DFT results

## Ag2Cr3TaS8 in Pmna
r2SCAN shifted to the HSE06 gap results
refractive index na at 589 nm: 3.41
RI at 589 nm (along b): 3.41
refractive index n in the crystallographic c direction at λ = 589 nm: 3.49

## Rb2Zn(SeO3)2 in R-3m
r2SCAN shifted to the HSE06 gap results
refractive index perpendicular to the c axis at 589 nm: 1.86
refractive index n in the crystallographic c direction at λ = 589 nm: 1.71

## Cs2CeCu2Se4 in C2/m
r2SCAN+rVV10 shifted to the HSE06 gap results
refractive index at 589 nm normal to the ab plane: 2.50
RI at 589 nm (along b): 2.87
refractive index na at 589 nm: 3.39

## Mg3CrTa3N8 in R-3m
r2SCAN shifted to the HSE06 gap results
refractive index perpendicular to the c axis at 589 nm: 3.50
refractive index n in the crystallographic c direction at λ = 589 nm: 2.78

## RaH2SiP4O14 in P-1
r2SCAN shifted to the HSE06 gap results
refractive index at 589 nm in a direction 19° from the b axis: 1.59
refractive index (589 nm, 39° from c): 1.61
refractive index for 589 nm light polarised at an angle of 23° to the a-axis: 1.63

## Sr2PuBr6 in C2/m
r2SCAN+rVV10 shifted to the HSE06 gap results
RI at 589 nm (along b): 1.77
refractive index for 589 nm light polarised at an angle of 20° to the a-axis: 1.77
refractive index (589 nm, 26° from c): 1.95

## Tl3Sr2PaS6 in C2/m
r2SCAN+rVV10 shifted to the HSE06 gap results
refractive index na at 589 nm: 2.57
RI at 589 nm (along b): 2.58
refractive index at 589 nm normal to the ab plane: 2.70

## NaLiPr2Te4 in P2/m
r2SCAN+rVV10 shifted to the HSE06 gap results
refractive index at 589 nm normal to the bc plane: 3.02
RI at 589 nm (along b): 3.30
refractive index n in the crystallographic c direction at λ = 589 nm: 3.30